DFT results

## Zr at the [1$\bar{2}$10](10$\bar{1}$2) STGB in hcp Ru (tilt axis [1$\bar{2}$10], boundary plane (10$\bar{1}$2)), Ru-site substitution at the loosest site, GB area per solute 0.69 nm²
r2SCAN meta-GGA results
remark: this method missed its lab check
segregation energy relative to a substitutional site in bulk Ru (negative = favorable segregation): -1.01 eV